## LuAuAl (P31m, no. 157), Y(Lu), 1 in 9
DFT (LDA) results
remark: doubtful: it includes the strain energy of another functional's geometry
substitution energy: -0.1 eV

## B2 TiCo, Au(Ti), 1 in 16
PET-OMat-S (machine-learned potential) results
substitution energy: 0.3 eV

## wurtzite-stannite Cu2ZnGeS4 (Pmn21), Sn substituting for Ge, 1 in 4
DFT-r2SCAN results
substitution energy: 0.0 eV

## TiVRhGa (F-43m, no. 216), Ru(Rh), 1 in 8
SevenNet-0 (machine-learned potential) results
substitution energy: 0.4 eV

## Au (Im-3m, no. 229), Fe(Au), 1 in 32
PET-OMat-S (machine-learned potential) results
substitution energy: 0.7 eV

## rock-salt CaO (Fm-3m), Br substituting for O, 1 in 16
DFT-PBEsol results
substitution energy: 5.6 eV

## AuBiOSe (P2₁, no. 4), N(O) (site 1 of 2), 1 in 8
DFT-r2SCAN results
remark: doubtful: it includes the strain energy of another functional's geometry
substitution energy: 3.7 eV

## D022 VAl₃, Zn(Al) (site 2 of 2), 1 in 27
DFT-r2SCAN results
substitution energy: 0.4 eV

## InGa₅N₂As₄ (Pm, no. 6), Sb(As) (site 3 of 4), 1 in 8
r²SCAN+rVV10 results
remark: doubtful: it includes the strain energy of another functional's geometry
substitution energy: 0.9 eV

## Nb6WRh (Pm-3), Mo substituting for W, 1 in 4
mBEEF results
remark: doubtful: it includes the strain energy of another functional's geometry
substitution energy: 0.0 eV

## Ga₈P₃As₅ (Cm, no. 8), Se(P) (site 3 of 3), 1 in 6
DFT (LDA) results
remark: doubtful: it includes the strain energy of another functional's geometry
substitution energy: 0.5 eV

## Sr2PdNi3Ge4 (C222), Ga substituting for Ge (site 1 of 3), 1 in 12
PET-MAD-S 1.6 (machine-learned potential) results
substitution energy: 0.1 eV

## MnFe4Pt3Ni2 (C2/m), Cu substituting for Ni, 1 in 6
DFT-r2SCAN results
substitution energy: 0.3 eV

## MgCu₂SnSe₄ (I-4, no. 82), Ga(Sn), 1 in 4
DFT-r2SCAN results
substitution energy: -0.5 eV

## Ti₅Mo₃C₂N₂ (C2, no. 5), P(C) (next to 3 Mo and 3 Ti), 1 in 6
DFT (LDA) results
remark: doubtful: it includes the strain energy of another functional's geometry
substitution energy: 1.7 eV

## FeCu3O6 (Cmmm), F substituting for O (4-fold site), 1 in 18
DFT-r2SCAN results
remark: not the ground state; doubtful
substitution energy: -2.3 eV

## BaYB₁₂ (Fm-3m, no. 225), La(Ba), 1 in 4
DFT-r2SCAN results
substitution energy: -0.8 eV

## La₂FeAlO₆ (C2/m, no. 12), Ge(Al), 1 in 4
DFT-PBEsol results
remark: not the ground state
substitution energy: 3.5 eV

## FeCo3Si4 (R3), Ga substituting for Si (next to 6 Co, 1 Fe and 6 Si), 1 in 16
DFT-PBEsol results
substitution energy: 0.9 eV

## SrLa2Bi9 (P4/mmm), Mg substituting for Bi (site 2 of 4), 1 in 18
r²SCAN+SOC results
remark: doubtful: it includes the strain energy of another functional's geometry
substitution energy: -0.3 eV

## BaCaZn₂Ga₂ (P-3m1, no. 164), Tl(Ga), 1 in 8
DFT-PBEsol results
substitution energy: 0.2 eV

## CoCuIn2 (P4/mmm), Au substituting for Cu, 1 in 8
DFT-PBEsol results
substitution energy: -0.2 eV

## SnS₂ (I-42d, no. 122), Sb(Sn), 1 in 10
PET-OMat-S (machine-learned potential) results
substitution energy: 1.3 eV

## TiMo3Se6Te2 (Imm2), As substituting for Se (next to 3 Mo), 1 in 12
r²SCAN+D3(BJ) results
substitution energy: 1.5 eV

## InGaSb₂ (C222, no. 21), Si(In), 1 in 8
OFR2 results
remark: doubtful: it includes the strain energy of another functional's geometry
substitution energy: 0.9 eV

## CaHSBr (P63mc), Cl substituting for Br, 1 in 18
DFT-HSE06 results
substitution energy: -0.4 eV

## WFeCo₂ (P4/mmm, no. 123), Ti(W), 1 in 8
MS-PBEl results
remark: doubtful: it includes the strain energy of another functional's geometry
substitution energy: -1.1 eV

## LaSc₅Al₄ (P4/mmm, no. 123), Y(La), 1 in 4
PET-OMat-S (machine-learned potential) results
substitution energy: -0.1 eV

## WAl₁₂ (Im-3, no. 204), Si(Al), 1 in 24
DFT-HSE06 results
remark: doubtful
substitution energy: 0.2 eV

## B11 TiAu (P4/nmm, no. 129), Y(Ti), 1 in 16
SevenNet-0 (machine-learned potential) results
substitution energy: 0.2 eV

## SrCa₂Pd₂ (P4/mbm, no. 127), Ni(Pd), 1 in 12
DFT-PBEsol results
substitution energy: 1.4 eV

## Mg₃Cd₂HgS₆ (Cm, no. 8), Au(Cd) (site 2 of 2), 1 in 6
r²SCAN+D4 results
remark: doubtful: it includes the strain energy of another functional's geometry
substitution energy: 2.8 eV